Calculated properties

r2SCAN+rVV10 run on zinc blende MgSe, temperature: 300 finished: phonon thermal conductivity κ_ph in the direction where it is highest, from the Boltzmann equation with r2SCAN at 300 K = 25.41 W/mK, Tr(κ_L)/3 of the isotopically pure material at 300 K (BTE, r2SCAN functional) = 27.95 W/mK, Γ_4ph/Γ_total of heat-carrying phonons at 300 K (r2SCAN, BTE) = 16.3 %, MFP below which phonons contribute 50% of κ_lat at 300 K (r²SCAN, BTE) = 83.5 nm, phononic thermal conductivity κ_ph parallel to the crystallographic a axis at 300 K from the BTE at the r2SCAN level = 25.41 W/mK, κ_lat,b (300 K, BTE, r2SCAN) = 25.41 W/mK
r2SCANh run on Rb4Hf4Ge3O16 (space group P1) finished: computed E_gap = 4.67 eV
DFT-PBEsol run on Ti6PtPb (space group Pm-3) finished: bulk modulus = 142 GPa
r2SCAN+rVV10 run on HgIn (space group R-3m) finished: volumetric mass density = 10.54 g/cm³, energy relative to competing phases = -9 meV per atom, energy of cohesion = 1.72 eV/atom, total DOS at the Fermi energy = 0.41 per eV per atom